DFT results

compound	space group	case	theory	remark	formation energy [eV]
WRuIr2O8	Cmmm, no. 65	neutral missing Ir atom (V_Ir), 24-site supercell, all Δμ = 0 relative to the elemental phases	DFT-LDA	doubtful: it includes the strain energy of another functional's geometry	1.39
Pt3TeSSe4	Cm, no. 8	neutral Te on the Se site (Te_Se) (site 4 of 4), 27-site supercell, all Δμ = 0 relative to the elemental phases	rev-vdW-DF2	-	0.32
Ti2MoAl	Fm-3m, no. 225	neutral missing Al atom (V_Al), 32-site supercell, all Δμ = 0 relative to the elemental phases	DFT (PBEsol)	-	3.00
scandium sesquitelluride	R-3m, no. 166	neutral missing Te atom (V_Te) (3-fold site), Te-rich limit, 35-atom supercell	DFT-LDA	doubtful: it includes the strain energy of another functional's geometry	3.03